Computed values

With PBEsol, we obtain for Hg1 Mg2 S1 Te3 Zn1 [Pmm2, No. 25] (+0.5% equibiaxial strain in (001)) a cell volume per atom of 29 Å3/atom.
With PBEsol, we obtain for C2 Si1 W1 [P3m1, No. 156] a cell volume per atom of 11 Å3/atom.